Computed values

1. NaCu4As2 [R-3m, #166]: r²SCAN, from the Fermi surface directionally averaged Drude plasma energy 4.17 eV
2. K2Li2Be3F10 [Fdd2, #43]: r²SCAN+rVV10 (remark: without LO-TO splitting) highest Γ-point phonon frequency 1001 1/cm
3. anti-Ruddlesden-Popper Ca4Sb2O [I4/mmm, #139]: G0W0 from r²SCAN (with r²SCAN's spin-orbit coupling added) computed lowest direct energy gap at the G0W0 level including spin–orbit interaction 2.20 eV, computed difference between the direct and fundamental band gaps (G0W0+SOC) 0.24 eV
4. Tl2YSbS4 [P2/m, #10]: DFT-PBE mass density 5.84 g/cm3, formation energy with respect to competing phases 6 meV atom⁻¹, cohesion energy 3.82 eV atom⁻¹
5. Sc2TcAu [P4/mmm, #123]: DFT (r2SCAN) bulk resistivity at room temperature 14 uOhm cm
6. CaGa2Se2Br2 [P3m1, #156]: rev-vdW-DF2 E_f -1.2 eV atom⁻¹
7. BaNiBeP2 [I-4m2, #119]: DFT-PBEsol net magnetic moment μ 0.0 μB per atom
8. ScIrAl2 [Fm-3m, #225]: DFT-PBE net magnetic moment μ 0.0 μB per atom
9. ZrZn [Pm-3m]: DFT (r2SCAN) mass density 7.09 g/cm3, formation energy with respect to competing phases -37 meV atom⁻¹, cohesion energy 3.90 eV atom⁻¹, total density of states (TDOS) at EF 0.16 per eV per atom
10. CaY5P4 [P-3m1, #164]: DFT-PBEsol E_f -1.3 eV atom⁻¹
11. Li3PO2S2 [P21/c, #14]: DD-RSH-CAM computed band-gap energy 6.2 eV
12. Pb2PdMo2Se4 [P-3m1, #164]: r²SCAN+rVV10 largest principal plasma frequency 4.63 eV, plasma frequency averaged over directions in the layer plane 4.63 eV
13. Li3CaTaO5 [P1, #1]: DFT (r2SCAN) computed Eg (direct) 4.45 eV
14. CsBi2F7 [R-3m, #166]: DFT (r2SCAN) mass density 6.14 g/cm3, formation energy with respect to competing phases 59 meV atom⁻¹, cohesion energy 3.80 eV atom⁻¹
15. InO(OH) (indium oxyhydroxide) [Pmn21, #31]: DFT (r2SCAN) mass density 6.11 g/cm3, formation energy with respect to competing phases -3 meV atom⁻¹, cohesion energy 4.18 eV atom⁻¹; vs experiment: density 6.25 g/cm³ (X-ray density)
16. LuNiGeSi2 [Cmmm, #65]: r²SCAN, from the Fermi surface directionally averaged Drude plasma energy 4.34 eV